| formula | case | functional | zero-point energy [eV] | lowest harmonic wavenumber [cm-1] | highest harmonic wavenumber [cm-1] |
|---|---|---|---|---|---|
| gaseous Rh(NH3)⁻ | triplet, in loosely held pieces, anion of: amminerhodium | ωB97X-D3(BJ) | 0.955 | 70 | 3554 |